{"compound": "OH-terminated α-cristobalite SiO2(101) bearing 4.9 single Si–OH groups per square nanometer", "system": "surface O atom (bonded to Si, and to Zr of the adsorbate; level with the adsorbate-free surface's top heavy atom; one of 2 alike) beside the adsorbed product of the step O-H* + O-ZrCl3* → (O)2ZrCl2* + HCl (earlier: ZrCl4 binds at O-H and loses Cl as HCl), surface concentration Γ = 0.61 nm⁻²", "method": "r²SCAN+rVV10", "remark": "the product may have lower forms", "length of the O–Si bond [Å]": 1.63, "oxygen–zirconium bond distance to the adsorbate [Å]": 1.93}